Computed values

Ga2Zn3Mg8 (Cmmm)
functional: r2SCAN
plasma frequency: 5.06 eV
rms Fermi velocity: 7.63 ×10⁵ m/s
resistivity times mean free path: 15.4 ×10⁻¹⁶ Ω m²
lowest plasma frequency: 4.83 eV
highest plasma frequency: 5.42 eV
resistivity times mean free path along best axis: 13.7 ×10⁻¹⁶ Ω m²

NbSb2 (C2/m)
functional: r2SCAN
shear modulus: 74.4 GPa
Young's modulus: 180 GPa
Poisson ratio: 0.21
density: 8.13 g/cm³
hydrostatic bulk modulus: 102 GPa
universal anisotropy index: 0.38
experiment: density = 8.22 g/cm³ (monoclinic)